First-principles data

When v_Sc^{0} (next to 2 I and 4 S) in a sheet of Sc2S2BrI (supercell size: 36 atoms, reference: pure elements) is calculated with PBEsol, the formation energy E_f is 7.71 eV.
We ran OFR2 on v_Nb^{0} (site 3 of 3) in TiNb2N3 (#187) (supercell size: 48 atoms, reference: pure elements) (remark: doubtful: it includes the strain energy of another functional's geometry) and found that its formation energy E_f is 3.36 eV.
When a neutral Ca vacancy in CaCu2Zn2 (I4/mmm) (25-atom cell, from the pure elements) is calculated with PET-OMAD-S (machine-learned potential), the formation energy E_f is 3.08 eV.
When a neutral Ni-on-Co antisite in Ru2CoNi2Al3 (R3m) (32-atom cell, from the pure elements) is calculated with HSE06 (remark: doubtful: it includes the strain energy of another functional's geometry), the formation energy E_f is -0.04 eV.